First-principles data

Calculations on Zn4SSe3 [P3m1] (-0.5% biaxial strain in the (0001) plane) with HSE06 hybrid DFT yield a calculated lowest direct band-gap energy E_dir of 2.451 eV, a total energy per atom referenced to zero strain of 0.464 meV/atom and an average in-plane stress (tensile positive) of -0.672 GPa.